Simulation summary

When the (001) PbBiO2F surface [P21/m] (film 14.4 angstroms in thickness) is calculated with r2SCAN+rVV10, the theoretical band gap is 2.87 eV.
We ran PBEsol on the (11-20) BaSc2S3 surface [P-3m1] (film 9.5 angstroms in thickness) and found that its theoretical band gap is 0.00 eV.
When the (110) Ag5Al2 surface [I4/mmm] (film 10.8 angstroms in thickness) is calculated with HSE06, the theoretical band gap is 0.00 eV.
We ran HSE06@PBE on the (11-20) Cs3Cl2Br surface [P-3m1] (film 9.9 angstroms in thickness) and found that its theoretical band gap is 5.00 eV.
When the (110) V4WIr5 surface [P4/mmm] (film 3.9 angstroms in thickness) is calculated with HSE06, the theoretical band gap is 0.00 eV.
We ran HSE06+D3 on TiSe2S [P21/m] and found that its theoretical band gap is 0.64 eV.
We ran r²SCAN on the (11-20) HfZr2N surface [R-3m] (film 9.6 angstroms in thickness) and found that its theoretical band gap is 0.00 eV.
We ran HSE06 on the (10-11) Co2CuSn4 surface [R-3m] (film 3.5 angstroms in thickness) and found that its theoretical band gap is 0.00 eV.